Computed values

We ran one-shot HSE06 on r²SCAN+rVV10 orbitals and geometries on a vacuum-separated ZrO2 (110) slab containing 8 cation layers and constructed from the monoclinic structure (space group P21/c) (HF adsorbed on both faces, 1 per 39 Å² on each) (remark: not checked against measurements; sensitive to the arrangement of H; the k-mesh can miss a band edge) and found that its average ionization potential of the two surfaces is 8.39 eV, its average electron affinity (EA) of the top and bottom surfaces is 2.92 eV and its computed energy gap (counting any surface states) is 5.5 eV. When a free-standing (001) slab of tetragonal (P42/nmc) HfO2 with 6 cation layers (Miller indices referred to a 3.6 × 3.6 × 5.2 Å cell, 2 NH3 adsorbed per 25 Å² surface cell on each side) is calculated with r²SCAN+rVV10 (remark: the same calculation in HSE06 missed its lab check; it may have no barrier to the lower form; sensitive to the arrangement of H; only metastable; the k-mesh can miss a band edge), the ionisation energy I from bulk Ev (mean of top and bottom faces) is 4.63 eV. When an unsupported 8-cation-layer (110) slab cleaved from ferroelectric o-Hf0.5Zr0.5O2 (Pca21) (P ∥ c, alt. Hf/Zr planes, O swapped for 2 F on both sides, 3× per side per 37 Å²) is calculated with r²SCAN+rVV10 (remark: the same calculation in HSE06 missed its lab check; it may have no barrier to the lower form; only metastable; the k-mesh can miss a band edge), the ionisation energy I from bulk Ev (mean of top and bottom faces) is 9.83 eV.